Task: estimate the DFT (PBEsol) result for Y8S3 (R-3m, rhombohedral).
Answer: E_form -1.13 eV per atom

Q: What does HSE06 hybrid DFT give for ZnKSbBr2Cl4 (C2, monoclinic)?
A: The computed minimum vertical band gap is 4.078 eV.

Task: estimate the PET-OMat-S (machine-learned potential) result for Ni3Pt4Mo (I4/mmm, tetragonal).
Answer: volume per atom 13.8 Å3/atom

Task: estimate the r2SCAN meta-GGA result for MoWSn2Te8 (P3m1, trigonal).
Answer: spectral reflectance at 589 nm 40.39 %, refractive index n (λ = 589 nm) 3.343, imaginary refractive index (589 nm) 1.889, refractive index n (λ = 193 nm) 1.312 and imaginary refractive index (193 nm) 2.082

Task: estimate the DFT (PBEsol) result for CuPtF4 (Immm, orthorhombic).
Answer: net magnetic moment μ 0.08 Bohr magnetons per atom

Q: What does r2SCAN meta-GGA give for YIn2AlN4 (C2/m)?
A: The directionally averaged hole effective mass (harmonic mean) is 0.476 m0.

Q: What does DFT-LDA give for Sr2Ge3S8 (C2/m, monoclinic) (remark: doubtful)?
A: The electron band mass is 0.23 m0.

When PbS (cubic, Fm-3m) is measured, the density is 7.61 g/cm³.
Q: What does r²SCAN+rVV10 give for PbS (Cmcm, orthorhombic)?
A: The unit-cell parameter a is 4.135 Å, the unit cell dimension b is 11.75 Å, the unit-cell parameter c is 4.263 Å, the volumetric mass density is 7.675 g/cm^3 and the mean NN distance is 2.685 Å.

Task: estimate the HSE06 hybrid DFT result for Zn3Cd2S2Te3 (R3m, rhombohedral) (biaxially strained by +2% in the (0001) plane).
Answer: computed minimum vertical band gap 1.103 eV, strain energy per atom 5.746 meV atom⁻¹ and direction-averaged in-plane stress σip (positive for tension) 1.795 GPa

Task: estimate the PBEsol+D3(BJ) result for AuCuSr4Sb2 (P4/mmm, tetragonal).
Answer: volume per atom 27.5 Å3/atom

Q: What does optB88-vdW give for In2Sb2Se3Te3 (P2/m, monoclinic)?
A: The density of electronic states g(E) within roughly 0.2 eV on either side of the Fermi level is 0.304 states/eV per atom.

Task: estimate the AM05 result for MoZrSi2C4 (P3m1, trigonal) (P3m1 ordered phase, 10% dissimilar pairs) (remark: doubtful: it includes the strain energy of another functional's geometry).
Answer: E_form 0.12 eV per atom

Task: estimate the SevenNet-l3i5 (machine-learned potential) result for Bi3Au12Sb (Fmm2, orthorhombic) (remark: doubtful: it relaxed to a cell whose proportions differ from the given one's by over 8%; without LO-TO splitting).
Answer: top zone-centre optical mode 138 cm^-1

Measurements on unstrained Kr (solid, Fm-3m) find an electron mass of 0.5 m_e (from Wannier series of methyl iodide impurity, impurity absorption spectra).
Q: What does TASK give for Kr (P6_3/mmc, hexagonal) (under uniaxial strain of +2% in the [1-100] direction)?
A: The electron band mass is 0.54 m0.

Task: estimate the TM result for CuAg4CoW2 (P4/mmm, tetragonal) (lattice fixed to that of W2CoPt4Cu).
Answer: density of electronic states g(E) within roughly 0.2 eV on either side of the Fermi level 0.953 states/eV per atom, spin polarization ratio near the Fermi energy -29.41 % and maximum spin magnetic moment on a single atom 1.941 μB

Q: What does r2SCAN meta-GGA give for IrAsS (Pmn2_1, orthorhombic)?
A: The strong optical absorption onset E_onset at 10 μm⁻¹ is 2.161 eV, the spectral reflectance at 589 nm is 41.99 %, the refractive index n (λ = 589 nm) is 4.652, the imaginary refractive index (589 nm) is 0.364, the refractive index n (λ = 193 nm) is 1.835 and the imaginary refractive index (193 nm) is 2.352.